| formula | symmetry | system | functional | remark | result | experiment |
|---|---|---|---|---|---|---|
| full-Heusler CrCo2Ge | - | neutral missing Co atom, 32 atoms per supercell, pure elements as reference | PBEsol | - | defect formation energy 0.61 eV | - |
| BaPt2Zn2 | I4/mmm | - | PBEsol | - | lowest Γ-point phonon frequency excluding acoustic modes (imaginary reported as negative) 60.72 cm-1 | - |
| monoclinic Ca2Ir2Al3 | #12 | - | PBEsol | without LO-TO splitting | maximum zone-center phonon frequency (no LO-TO splitting) 373 cm-1 | - |
| orthorhombic SrMgCu10 | #47 | neutral Cu self-interstitial, cell size N_atoms = 24 | r2SCAN | - | near-Fermi-level density of states (DOS, window half-width ≈ 0.4 eV) 0.323 states/eV per atom | - |
| BaIrNiSi2 | I-4m2 | Ru substituting for Ir, 1 in 5 | r2SCAN | - | substitution energy 0.31 eV | - |
| GaAl3As4 | Cm | - | HSE06 | - | calculated largest gap near E_F 2.062 eV; calculated highest occupied to lowest unoccupied eigenvalue gap 2.062 eV | Ga0.25Al0.75As (alloy, F-43m): band gap 2.0 eV (300 K, indirect, Schottky barrier photoresponse) |
| fergusonite lutetium tantalate | #15 | substitutional Mn impurity at the Lu site, site fraction 1/4 | MS-B86bl | doubtful: it includes the strain energy of another functional's geometry | substitution energy 6.00 eV | - |
| tetragonal ordered Hg0.75Zn0.25Te | #121 | - | HSE06 | doubtful: it includes the strain energy of another functional's geometry | E_f -0.36 eV/atom | - |
| tetragonal Cs4RuO4 | #87 | (100) face, 4.3 Å thick film | PBEsol | not the ground state | calculated electronic band gap 0.22 eV | - |
| cubic Rb2AgNiF6 | #225 | (110) face, 8.9 Å thick film | PBEsol | - | near-Fermi-level density of states (DOS, window half-width ≈ 0.2 eV) 0.114 states/eV per atom; spin polarisation of the electronic states near the Fermi level 95.18 %; largest local spin magnetic moment μ_spin 0.873 Bohr magnetons | - |
| tetragonal MgWRh6 | #123 | neutral C interstitial, cell size N_atoms = 32 | PBEsol | - | near-Fermi-level density of states (DOS, window half-width ≈ 0.4 eV) 0.721 states/eV per atom | - |
| monoclinic CsSnF2Br | #8 | neutral Li interstitial, 35 atoms per supercell, pure elements as reference | AM05 | doubtful: it includes the strain energy of another functional's geometry | defect formation energy -0.56 eV | - |
| triclinic W2MoS6 | #1 | substitutional Cl impurity at the S site (site 5 of 6), site fraction 1/24 | rVV10 | - | net magnetic moment of the simulation cell (spin only) 1 Bohr magnetons; largest local spin magnetic moment μ_spin 0.299 Bohr magnetons | - |
| tetragonal SrBe2N2 | #140 | - | SG4 | - | E_f -1.03 eV/atom | - |
| orthorhombic TiTaMo2 | #63 | - | HSE06 | - | near-Fermi-level density of states (DOS, window half-width ≈ 0.2 eV) 1.071 states/eV per atom | - |
| hexagonal Sr2CoCuP2 | #187 | (11-20) face, 7.8 Å thick film | HSE06 | - | net magnetic moment μ 0.33 μB/atom | - |
| rhombohedral Ca3LaY3Te8 | #166 | neutral Te-on-Ca antisite, 30 atoms per supercell, pure elements as reference | HSE06 | doubtful: it includes the strain energy of another functional's geometry | defect formation energy 2.65 eV | - |
| trigonal ordered Mg0.5Zn0.5O | #156 | substitutional Sn impurity at the Zn site, site fraction 1/9 | r2SCAN | - | substitution energy 2.25 eV | - |
| ScCuO2 | - | (11-20)-oriented slab, t ≈ 10 Å, outermost Sc atoms replaced with Y | PBEsol | - | CBM depth below vacuum 1.43 eV | - |
| orthorhombic MgScGaSe4 | #16 | - | LAK | - | volume 28.2 A^3/atom | - |
| trigonal LaScPd2Ga2 | #164 | (10-10) face, 3.8 Å thick film | PBEsol | - | γ_surf 1.61 J/m² | - |
| orthorhombic CrMn2C | #63 | - | r2SCAN | - | near-Fermi-level density of states (DOS, window half-width ≈ 0.2 eV) 0.953 states/eV per atom; polycrystalline shear modulus in the Voigt-Reuss-Hill approximation 143.3 GPa; Young's modulus (Voigt–Reuss–Hill average) 374.9 GPa; polycrystalline Poisson's ratio ν (Hill average) 0.308; longitudinal wave speed c_L in a polycrystal 8.053 km/s; transverse wave speed c_T in a polycrystalline solid 4.242 km/s | - |
| tetragonal Pt5Cu4 | #139 | (110) face, 11.4 Å thick film | MGGAC | - | WF 5.37 eV | - |
| TiNiCuAl | F-43m | (110) surface, 8.3 Å film | PBEsol | - | γ_surf 2.08 J/m² | - |
| Ta3Al2C | P4132 | In substituting for Al, 1 in 8 | r2SCAN+rVV10 | - | substitution energy 0.98 eV | - |
| hexagonal MoIr3 | #194 | substitutional Y impurity at the Ir site, site fraction 1/18 | r2SCAN+SOC | - | near-Fermi-level density of states (DOS, window half-width ≈ 0.4 eV) 0.698 states/eV per atom | - |
| tetragonal Ti9NbZn2 | #123 | neutral missing Ti atom (site 1 of 4), cell size N_atoms = 24 | MVS | doubtful: the average over energy may be far from the value at the Fermi level itself, and can even change the other way | near-Fermi-level density of states (DOS, window half-width ≈ 0.4 eV) 1.173 states/eV per atom | - |
| trigonal ordered Sr0.5Ca0.5AuZn | #164 | (11-20) face, 9.0 Å thick film | HSE06 | - | WF 3.13 eV | - |
| MgPtPdAl | F-43m | - | MACE-MPA-0 (machine-learned potential) | - | polycrystalline shear modulus in the Voigt-Reuss-Hill approximation 34.69 GPa; Young's modulus (Voigt–Reuss–Hill average) 95.96 GPa; C11 150.7 GPa; C12 130.0 GPa; C44 73.20 GPa; polycrystalline Poisson's ratio ν (Hill average) 0.383 | - |
| tetragonal Na2MgSnSe4 | #82 | - | r2SCAN | - | hole effective mass m_h* harmonically averaged over directions 0.650 m_e; polycrystalline shear modulus in the Voigt-Reuss-Hill approximation 7.30 GPa; Young's modulus (Voigt–Reuss–Hill average) 19.84 GPa; C11 50.77 GPa; C12 22.19 GPa | - |
| cubic MgHfNiCu | #216 | substitutional Co impurity at the Cu site, site fraction 1/8 | r2SCAN | - | near-Fermi-level density of states (DOS, window half-width ≈ 0.4 eV) 0.595 states/eV per atom | - |
| monoclinic In6AlP2As5 | #8 | neutral Al-on-P antisite (next to 4 In), cell size N_atoms = 42 | r2SCAN+D4 | doubtful: the moment doesn't fit the electron count, so bands are partly filled on this k-mesh | net magnetic moment of the simulation cell (spin only) 1 Bohr magnetons; largest local spin magnetic moment μ_spin 0.154 Bohr magnetons | - |